1. reaction Mo(N(CH3)2)* → Mo(CH3NCH2)* + H* on Mo(111): RPBE//rev-vdW-DF2 (remark: this method puts whole depositions too far uphill) ΔE_rxn (species adsorbed separately) 0.20 eV
2. the reaction CHCHC* → CHC* + CH* on Ru(10-15): optB88-vdW//rev-vdW-DF2 (remark: not checked against measurements) ΔE_rxn (species adsorbed separately) -0.26 eV